DFT results

Compound	Space group	Case	Method	Remark	Result
trirutile-type NiTa2O6	-	(001) facet, 4.5 Å slab	GGA-PBEsol	-	magnetic moment 0.2 μB/atom
half-Heusler ScNiBi	F-43m	-	r2SCAN+SOC	-	theoretical largest gap near EF 0.214 eV; theoretical electronic gap between occupied and empty levels 0.214 eV
AuF2	No. 64	-	LDA	-	average DOS within approximately ±0.2 eV of the Fermi level 0.484 states/eV per atom
La2AsSb	P4/mmm	(110) surface, 9.4 Å film	GGA-PBEsol	-	work function Φ 3.8 eV
CaLa2ZrO6	No. 148	(11-20) facet, 8.9 Å slab	HSE	-	ionisation energy 6.1 eV
Rb2AgAuH6	I4/mmm	(100) surface, 5.8 Å film	r²SCAN	-	ionisation energy 4.8 eV
Al3PAs2	No. 5	neutral Al vacancy (site 3 of 3), relative to the pure elements, supercell of 48 atoms	SevenNet-l3i5+D3(BJ) (machine-learned potential)	-	defect formation enthalpy ΔHf 2.4 eV
BiSbTe2Se	-	neutral Te antisite on the Se site (next to 3 Sb) in a sheet, 20-atom simulation cell	PBEsol+D3(BJ)	doubtful	ionisation energy 5.2 eV